R-3c FeBO₃(0001)/P-3m1 HfS₂(0001) heterojunction | r2SCAN+rVV10 with HSE06 band edges | VBO (FeBO₃ − HfS₂) -2.09 eV | CBO (FeBO₃ − HfS₂) -0.207 eV
R-3m Ba₂NF(0001)/P-3m1 Nd₂O₃(01-11) heterojunction, coincidence cell 2 | r2SCAN+rVV10 with HSE06 band edges (remark: 4f levels left out) | VBO (Ba₂NF − Nd₂O₃) 2.47 eV | CBO (Ba₂NF − Nd₂O₃) -0.968 eV
Fm-3m CeO₂(111)/Fd-3m Si(111) heterojunction | r2SCAN+rVV10 with HSE06 band edges | VBO (CeO₂ − Si) -1.81 eV | CBO (CeO₂ − Si) 0.555 eV
Fd-3m Ge(111)/P-31m Li₂ZrF₆(10-10) heterojunction | r2SCAN+rVV10 with HSE06 band edges | VBO (Ge − Li₂ZrF₆) 5.93 eV | CBO (Ge − Li₂ZrF₆) -2.39 eV
C2/c Ta2O5(111) on I222 Ag2BaSnS4(001) | r2SCAN+rVV10 with HSE06 band edges | VBO (Ta₂O₅ − Ag₂BaSnS₄) -3.07 eV | CBO (Ta₂O₅ − Ag₂BaSnS₄) 0.301 eV
P-1 HfZrO₄(001) [baddeleyite (001)]/P4/nmm BiOF(001) heterojunction | r2SCAN+rVV10 with HSE06 band edges | VBO (HfZrO₄ − BiOF) 0.365 eV | CBO (HfZrO₄ − BiOF) 1.53 eV
F-43m CdSe(100)/F-43m GaSb(100) heterojunction, coincidence cell 2 | r2SCAN+rVV10 with HSE06 band edges | VBO (CdSe − GaSb) -1.14 eV | CBO (CdSe − GaSb) -0.362 eV
P-3m1 Cs2PtC2(10-10) on F-43m CdTe(110) | r2SCAN+rVV10 with HSE06 band edges | VBO (Cs₂PtC₂ − CdTe) 1.65 eV | CBO (Cs₂PtC₂ − CdTe) 1.88 eV
P-43m Cu₃TaSe₄(110)/P6₃/mmc WSe₂(0001) heterojunction | r2SCAN+rVV10 with HSE06 band edges | VBO (Cu₃TaSe₄ − WSe₂) 0.357 eV | CBO (Cu₃TaSe₄ − WSe₂) 1.34 eV
F-43m ScPdSb(110)/C2/m HgCdO₂(100) heterojunction | r2SCAN+rVV10 with HSE06 band edges | VBO (ScPdSb − HgCdO₂) 1.83 eV | CBO (ScPdSb − HgCdO₂) 0.383 eV
Pbcn Rh₂O₃(100)/Cm ScAl₃N₄(010) [wurtzite (11-20)] heterojunction | r2SCAN+rVV10 with HSE06 band edges | VBO (Rh₂O₃ − ScAl₃N₄) 0.731 eV | CBO (Rh₂O₃ − ScAl₃N₄) -1.75 eV
R-3m NaTlO₂(10-14)/P3₂21 SiO₂(01-11) heterojunction | r2SCAN+rVV10 with HSE06 band edges | VBO (NaTlO₂ − SiO₂) 1.98 eV | CBO (NaTlO₂ − SiO₂) -4.05 eV
Fm-3m NaI(110)/R3c BiAlO₃(11-20) heterojunction | r2SCAN+rVV10 with HSE06 band edges | VBO (NaI − BiAlO₃) 0.987 eV | CBO (NaI − BiAlO₃) 1.78 eV
P2/c Lu₂WO₆(001)/R-3 MgTiO₃(10-14) heterojunction | r2SCAN+rVV10 with HSE06 band edges | VBO (Lu₂WO₆ − MgTiO₃) -0.0192 eV | CBO (Lu₂WO₆ − MgTiO₃) -0.543 eV
Pnma CaSc2O4(001) on F-43m BP(110) | r2SCAN+rVV10 with HSE06 band edges | VBO (CaSc₂O₄ − BP) -3.91 eV | CBO (CaSc₂O₄ − BP) -0.663 eV
P4/ncc Sr3SiO5(110) on Pnma YScO3(110) | r2SCAN+rVV10 with HSE06 band edges | VBO (Sr₃SiO₅ − YScO₃) 0.563 eV | CBO (Sr₃SiO₅ − YScO₃) -0.129 eV
Pnma Sr₃GeO(010)/P6₃mc CdS(11-20) heterojunction | r2SCAN+rVV10 with HSE06 band edges | VBO (Sr₃GeO − CdS) 1.43 eV | CBO (Sr₃GeO − CdS) -0.101 eV
P4/nmm NdOCl(001)/Fm-3m Na₂S(111) heterojunction | r2SCAN+rVV10 with HSE06 band edges (remark: 4f levels left out) | VBO (NdOCl − Na₂S) -3.15 eV | CBO (NdOCl − Na₂S) -0.794 eV
Pna21 CdP2(100) on R-3m KLuS2(10-14) | r2SCAN+rVV10 with HSE06 band edges | VBO (CdP₂ − KLuS₂) 0.975 eV | CBO (CdP₂ − KLuS₂) -0.190 eV
Pm-3m BaZrO₃(110)/I-42d ZnSnAs₂(101) heterojunction, coincidence cell 3 | r2SCAN+rVV10 with HSE06 band edges | VBO (BaZrO₃ − ZnSnAs₂) -2.79 eV | CBO (BaZrO₃ − ZnSnAs₂) 1.24 eV
Pm-3m KMgH₃(100)/Pm-3m BaSnO₃(100) heterojunction | r2SCAN+rVV10 with HSE06 band edges | VBO (KMgH₃ − BaSnO₃) 0.461 eV | CBO (KMgH₃ − BaSnO₃) 1.49 eV
R-3m AgScO₂(01-12)/Fm-3m CaF₂(111) heterojunction, coincidence cell 3 | r2SCAN+rVV10 with HSE06 band edges | VBO (AgScO₂ − CaF₂) 4.02 eV | CBO (AgScO₂ − CaF₂) -1.95 eV
Fm-3m HfO2(111) on Fm-3m Li2O(111) | r2SCAN+rVV10 with HSE06 band edges | VBO (HfO₂ − Li₂O) 0.138 eV | CBO (HfO₂ − Li₂O) -1.10 eV
R-3m RbLuS2(10-14) on P-3m1 SnS2(0001) | r2SCAN+rVV10 with HSE06 band edges | VBO (RbLuS₂ − SnS₂) 1.75 eV | CBO (RbLuS₂ − SnS₂) 2.70 eV
P6₃/mmc WSe₂(0001)/F-43m AlP(110) heterojunction | r2SCAN+rVV10 with HSE06 band edges | VBO (WSe₂ − AlP) 1.28 eV | CBO (WSe₂ − AlP) 0.426 eV
C2/c LuNbO₄(010)/R-3m GeSb₂Te₄(0001) heterojunction | r2SCAN+rVV10 with HSE06 band edges | VBO (LuNbO₄ − GeSb₂Te₄) -3.83 eV | CBO (LuNbO₄ − GeSb₂Te₄) 1.14 eV
Fm-3m SrS(100) on I4/mmm Rb2HgO2(001) | r2SCAN+rVV10 with HSE06 band edges | VBO (SrS − Rb₂HgO₂) 1.64 eV | CBO (SrS − Rb₂HgO₂) 1.66 eV
F-43m AlAs(110) on P63/mmc K3Bi(10-10) | r2SCAN+rVV10 with HSE06 band edges | VBO (AlAs − K₃Bi) -1.43 eV | CBO (AlAs − K₃Bi) 0.382 eV
P4₂/nmc ZrO₂(001)/C222₁ Y₃TaO₇(010) heterojunction, coincidence cell 2 | r2SCAN+rVV10 with HSE06 band edges | VBO (ZrO₂ − Y₃TaO₇) -1.75 eV | CBO (ZrO₂ − Y₃TaO₇) -1.12 eV
Fd-3m Ge(110)/I-42d CdSnP₂(110) heterojunction | r2SCAN+rVV10 with HSE06 band edges | VBO (Ge − CdSnP₂) 0.803 eV | CBO (Ge − CdSnP₂) 0.275 eV
C2/c MgGeO₃(11-1)/Pmn2₁ Ag₃PS₄(010) heterojunction | r2SCAN+rVV10 with HSE06 band edges | VBO (MgGeO₃ − Ag₃PS₄) -0.555 eV | CBO (MgGeO₃ − Ag₃PS₄) 1.73 eV
P4₂/mnm SnO₂(100)/F-43m GaAs(110) heterojunction | r2SCAN+rVV10 with HSE06 band edges | VBO (SnO₂ − GaAs) -3.18 eV | CBO (SnO₂ − GaAs) -1.64 eV